DFT results

compound & symmetry & system & method & remark & formation energy [eV per atom] \\
\hline
Co-Cu compound CoCu & P4/mmm & (1,1) superlattice & PBEsol & doubtful: it includes the strain energy of another functional's geometry & 0.21 \\
tungsten hafnium titanium oxide W2HfTiO8 & Pmmm & (1,1) superlattice & PBE & - & -2.40 \\
Zr2S2SeTe & Cm & - & rev-vdW-DF2 & - & -1.41 \\
W-Ti-Ru-Ir compound W2TiRuIr4 & Pmm2 & (1,1) superlattice & PET-MAD-S 1.6 (machine-learned potential) & - & -0.42 \\
sodium silver chloride NaAgCl2 & Pmmm & (3,3) superlattice & PBEsol & - & -1.13 \\
GaIn3TeSeS2 & P3m1 & (1,1) superlattice & PET-OMat-S+D3(BJ) (machine-learned potential) & - & -0.49 \\
Pb2Pt3TeS & R3m & - & PBEsol & - & -0.25 \\
gadolinium lanthanum yttrium oxide Gd2LaYO6 & P3m1 & (1,1) superlattice & PBEsol & - & -3.56 \\
ZrHf2CBN & Pm & (1,1) superlattice & WC & doubtful: it includes the strain energy of another functional's geometry & -1.19 \\
Cs-Na-Au compound CsNaAu2 & P4/mmm & - & PBEsol & - & -0.18 \\
InAlGa2As2Sb2 & Pm & (3,3) superlattice & PBEsol & - & -0.19 \\
MoHfCN & P3m1 & (3,3) superlattice & PET-OMAD-S (machine-learned potential) & - & -0.59 \\